4H-SiC, nitrogen–silicon complex (Nᵢ–Si_C), polytype 4H, defect charge +1, C position with 4-fold Si coordination at 1.88-1.90 Å by r²SCAN (remark: such values missed their lab check; the frozen core may make Si's shifts 10 to 20% too large) → initial-state Si 2p core-level binding energy shift relative to the pristine crystal for an atom 0.8 Å from the defect center -0.27 eV, initial-state Si 2p core-level binding energy shift relative to the pristine crystal for an atom 1.8 Å from the defect center 0.77 eV, silicon 2p initial-state core-level shift (CLS) in binding energy with respect to the pristine crystal, for the one atom with the lower value among 2 inequivalent types 2.3 Å from the center of the defect 0.04 eV, initial-state ΔE_B(Si 2p) w.r.t. perfect crystal (one atom at r = 2.3 Å from defect center, higher-valued of 2 site types at this r) 0.36 eV, initial-state Si 2p core-level binding energy shift relative to the pristine crystal for an atom 2.5 Å from the defect center -0.24 eV, initial-state Si 2p core-level binding energy shift relative to the pristine crystal for an atom 3.3 Å from the defect center 0.56 eV
fcc Cu Σ5(310)[001] symmetric tilt grain boundary with substitutional Bi, Bi boundary coverage Γ = 1/(0.20 nm²), extension normal to the boundary at 0 K with the in-plane lattice clamped, bicrystal with 40 sites, least width 3.6 Å and 12 Å between adjacent boundaries by RPBE (remark: not checked against measurements; usually a few % past an instability) → ideal tensile strength (maximum normal stress) 10.1 GPa